{"formula": "Co3RhRu2", "sg": "P3m1", "xc": "MACE-MPA-0 (machine-learned potential)", "min. optical phonon freq. at Γ (imag. as negative) [1/cm]": 78.09}
{"formula": "Mg2GeO4", "sg": "Fd-3m", "case": "Cu substituting for Ge, 1 in 8", "xc": "r²SCAN+D3(BJ)", "net spin magnetic moment per cell [Bohr magnetons]": 3, "largest local spin magnetic moment μ_spin [Bohr magnetons]": 1.109}
{"formula": "In3AlAs4", "sg": "P3m1", "case": "neutral As-on-Al antisite, 32-atom cell, from the pure elements", "xc": "PET-MAD-S 1.6 (machine-learned potential)", "defect formation energy [eV]": 2.06}
{"formula": "NaAcTe2", "case": "(11-20) film, about 9 Å thick ({110} on the underlying cubic axes), with Bi for the outermost Ac", "xc": "PBEsol", "calculated minimum direct band gap [eV]": 1.219}
{"formula": "(11-20)-oriented Ga3PSb2 surface", "sg": "P3m1", "case": "8.3 Å thick", "xc": "PBEsol", "CBM depth below vacuum [eV]": 4.05}
{"formula": "CoIrO8Sb2", "sg": "P-1", "xc": "PBEsol", "DOS within ~0.4 eV of EF [states/eV per atom]": 0.499}
{"formula": "Ag2AuPt", "sg": "Pmm2", "case": "Zn_Ag center (next to 6 Ag, 4 Au and 2 Pt), site fraction 1/16", "xc": "N12", "DOS within ~0.4 eV of EF [states/eV per atom]": 0.365}
{"formula": "(10-10)-oriented AlO3Si surface", "sg": "P-31m", "case": "12.3 Å thick", "xc": "r²SCAN+D4", "calculated bandgap [eV]": 4.39}
{"formula": "Zr5NbCN5", "sg": "P4/mmm", "case": "Sb substituting for Nb, 1 in 4", "xc": "HSE06", "DOS within ~0.4 eV of EF [states/eV per atom]": 0.221}
{"formula": "BaGe2In4", "sg": "P42/mnm", "case": "As_Ge center, site fraction 1/8", "xc": "r2SCAN", "DOS within ~0.4 eV of EF [states/eV per atom]": 0.436}
{"formula": "(100)-oriented Ag2Pd6Pt surface", "sg": "C2/m", "case": "4.1 Å thick", "xc": "PBEsol", "surface energy per unit area [J/m2]": 1.76}
{"formula": "LiNaO4PdZn", "sg": "P2/m", "xc": "HSEsol", "remark": "doubtful: the cell and its end members may not have kept one structure", "ΔH_mix relative to Na2PdZnO4 (P2/m) and Li2PdZnO4 (P2/m) [meV atom⁻¹]": 54.91}
{"formula": "zinc molybdenum oxide", "sg": "C2/m", "case": "F_O center (site 3 of 5), site fraction 1/16", "xc": "HSE06", "length of lattice vector a [Å]": 10.33, "lattice constant b [Å]": 9.232, "c [Å]": 7.177, "avg. dopant–NN distance [Å]": 1.982, "ΔV/V (per-atom volumes) [%]": -0.206}
{"formula": "NbNiPZr", "sg": "P21/m", "case": "neutral V_Zr center, relative to the pure elements, supercell of 32 atoms", "xc": "HSE06", "remark": "doubtful: it includes the strain energy of another functional's geometry", "defect formation energy [eV]": 4.40}
{"formula": "Ag2Au3", "sg": "P4/m", "xc": "PBEsol", "min. optical phonon freq. at Γ (imag. as negative) [1/cm]": 70.49}
{"formula": "AuS4ScSn", "sg": "Imma", "xc": "HSE06", "atomic volume [Å3/atom]": 21.9}
{"formula": "C2PSbTi4", "sg": "P-6m2", "case": "Pb_Sb center, site fraction 1/4", "xc": "r2SCAN", "length of lattice vector a [Å]": 3.206, "c [Å]": 12.42, "average distance from the dopant site to its 12 nearest neighbors [Å]": 3.073, "ΔV/V (per-atom volumes) [%]": 0.619}
{"formula": "CI2Y2", "sg": "P-3m1", "case": "free-standing 2D crystal, layer count 3", "xc": "HSE06+D3", "effective mass of electrons [m_0]": 0.34}
{"formula": "MgNY3", "case": "film, in (10-10) orientation,, approximately 8 Å thick, {211} in cubic notation, with lutetium replacing the outermost yttrium", "xc": "SOGGA", "calculated bandgap [eV]": 0.00}
{"formula": "AuCu2Zn", "sg": "I4/mmm", "case": "Pd_Au center, site fraction 1/8", "xc": "r2SCAN", "substitution energy [eV]": -0.42}
{"formula": "(100)-oriented GeSn surface", "sg": "P21", "case": "hydrogen-terminated film, 12.6 Å thick", "xc": "SOGGA", "CBM depth below vacuum [eV]": 4.08}
{"formula": "C4MoNb2Ti", "sg": "I-4m2", "case": "neutral Ti_Nb center (site 2 of 2), 32 atoms per supercell", "xc": "v2-sregTM", "DOS within ~0.4 eV of EF [states/eV per atom]": 0.409}
{"formula": "(100)-oriented cadmium metagermanate perovskite surface", "case": "10.6 Å thick", "xc": "r2SCAN", "VBM depth below vacuum [eV]": 6.27}
{"formula": "FeNb2S6", "case": "neutral V_S center (site 1 of 3) in a sheet, 27 atoms per supercell", "xc": "PBEsol", "DOS within ~0.4 eV of EF [states/eV per atom]": 0.443, "spin polarization around the Fermi energy [%]": -17.94, "net spin magnetic moment per cell [Bohr magnetons]": 5.509, "largest local spin magnetic moment μ_spin [Bohr magnetons]": 2.073}
{"formula": "CuPt3", "sg": "P4/mmm", "xc": "r2SCAN", "formation enthalpy [eV atom⁻¹]": -0.08}
{"formula": "zinc pyroarsenate", "sg": "P-1", "xc": "MACE-MPA-0 (machine-learned potential)", "formation enthalpy [eV atom⁻¹]": -1.45}
{"formula": "InKO2", "sg": "R-3m", "case": "neutral Li_i center, 28 atoms per supercell", "xc": "r2SCAN", "largest displacement magnitude among host-lattice atoms [Å]": 0.346}
{"formula": "(010)-oriented AuIn4PdSr2 surface", "sg": "Amm2", "case": "11.4 Å thick", "xc": "r2SCAN", "surface energy per unit area [J/m2]": 0.89}
{"formula": "(110)-oriented CaLa2Zn surface", "sg": "P4mm", "case": "10.3 Å thick", "xc": "v2-sregTM", "calculated bandgap [eV]": 0.00}
{"formula": "Mo2Re2S5Se3", "sg": "Pm", "xc": "r²SCAN+D3(BJ)", "DOS within ~0.4 eV of EF [states/eV per atom]": 0.399}
{"formula": "(110)-oriented Cu4Pt5W surface", "sg": "P4/mmm", "case": "3.9 Å thick", "xc": "vdW-DF", "WF [eV]": 5.14}
{"formula": "YPt2Al", "sg": "R-3m", "case": "neutral Pt vacancy, 32-atom cell, from the pure elements", "xc": "HSE06", "remark": "doubtful: it includes the strain energy of another functional's geometry", "defect formation energy [eV]": 1.80}